{"compound": "(100) orthorhombic Fe4RuSi5 surface", "space_group": "Pmma, No. 51", "system": "without spin polarization", "method": "DFT (PBEsol)", "work function [eV]": 5.0}